First-principles data

| compound | space group | functional | result |
|---|---|---|---|
| Ti₃NiPd₃ | C2/m, No. 12 | r²SCAN | Drude plasma energy ħΩ_p 2.23 eV; root-mean-square Fermi velocity 1.92 ×10⁵ m/s; ρ_0λ product 20.8 ×10⁻¹⁶ Ω m²; ω_p,min 2.05 eV; maximum plasma frequency 2.48 eV; best-axis ρλ 17.8 ×10⁻¹⁶ Ω m² |
| Cs2HgI | Cmcm | r2SCAN+rVV10 | DOS at E_F with SOC 0.43 per eV per atom |
| X1-Tm₂SiO₅ | - | r²SCAN | elastic constant C46 -19.2 GPa |
| Ca₃ZnSi₂ | Pnma, No. 62 | HSE | computed bandgap energy 0.0 eV |